First-principles data

- LiCd2AlSe4 in I-4: r2SCAN meta-GGA bulk elastic modulus 46 GPa
- Ti3NbFe2 in P4/mmm: SevenNet-0 (machine-learned potential) bulk elastic modulus 165 GPa
- MgRh5P in P4/mmm: SevenNet-l3i5 (machine-learned potential) bulk elastic modulus 195 GPa
- Ca7Bi3O2 in I4/mmm: r2SCAN meta-GGA bulk elastic modulus 44 GPa
- Hf4O4TeS3 in I4mm: SevenNet-0+D3(BJ) (machine-learned potential) bulk elastic modulus 60 GPa
- FeRhPdMn in I-4m2: PET-OMat-S (machine-learned potential) (remark: doubtful: it relaxed to a cell whose proportions differ from the given one's by over 8%) bulk elastic modulus 143 GPa
- V5Al2C3 in R-3m: SevenNet-l3i5 (machine-learned potential) bulk elastic modulus 171 GPa
- Be3Zn2CdSe3Te3 in Cm: PET-MAD-S 1.6 (machine-learned potential) bulk elastic modulus 53 GPa
- La6Sb3PSe2 in C2/m: r2SCAN meta-GGA bulk elastic modulus 63 GPa
- RbScTe2 in R-3m: r2SCAN meta-GGA bulk elastic modulus 33 GPa
- Mg2NiLi in Fm-3m: r2SCAN meta-GGA bulk elastic modulus 57 GPa
- NbAl5 in R32: DFT (PBEsol) bulk elastic modulus 111 GPa
- V3W2Al in P4/mmm: r2SCAN meta-GGA bulk elastic modulus 211 GPa
- Ca2CN2H2 in P-3m1, on the lattice of Sr2CN2H2: r2SCAN meta-GGA bulk elastic modulus 24 GPa
- RuAgCo in Pmm2: PET-OMat-S (machine-learned potential) bulk elastic modulus 154 GPa
- KNbS2 in P-6m2: DFT (PBEsol) bulk elastic modulus 78 GPa
- SrCr2O5 in P2_1/m, fixed SrV2O5 cell: DFT (PBEsol) bulk elastic modulus 67 GPa
- Ta2W3 in I4/mmm: r2SCAN meta-GGA bulk elastic modulus 271 GPa
- MoCo4Al5 in P4/mmm: MACE-MPA-0 (machine-learned potential) bulk elastic modulus 173 GPa
- LuNiSi in I4_1md: MACE-MPA-0 (machine-learned potential) bulk elastic modulus 109 GPa
- Ti2MoN3 in Immm: PET-OMat-S (machine-learned potential) bulk elastic modulus 278 GPa
- Zn4ScAlO7 in P6_3/mmc: MACE-MPA-0 (machine-learned potential) bulk elastic modulus 155 GPa
- CoRhAs2 in P-3m1: r2SCAN meta-GGA bulk elastic modulus 176 GPa
- Sc3RuGa2Zn3 in P-62m: PET-OMat-S (machine-learned potential) bulk elastic modulus 89 GPa
- Ni4Pd3 in I4/mmm: PET-OMat-S (machine-learned potential) bulk elastic modulus 182 GPa
- NbZn2Co in P4/mmm: SevenNet-0 (machine-learned potential) bulk elastic modulus 173 GPa
- VNiSi in P-62m: HSE06 hybrid DFT (remark: not the ground state) bulk elastic modulus 190 GPa
- Li3NbO8 in I-42m: r2SCAN meta-GGA bulk elastic modulus 56 GPa
- ScIrCoB2 in I-4m2: r2SCAN meta-GGA bulk elastic modulus 206 GPa
- MoCuO4 in Cmmm: MACE-MPA-0 (machine-learned potential) bulk elastic modulus 107 GPa [experiment: MoCuO4 (α, P-1): bulk modulus = 67 GPa (powder, second-order Birch-Murnaghan fit, B0' fixed at 4, high-pressure XRD)]
- AuZn2Pd in P4/mmm: PET-MAD-S 1.6 (machine-learned potential) (remark: doubtful: it relaxed to a cell whose proportions differ from the given one's by over 8%) bulk elastic modulus 122 GPa
- Mn2Co3PtNi2 in Pmm2: DFT (PBEsol) bulk elastic modulus 237 GPa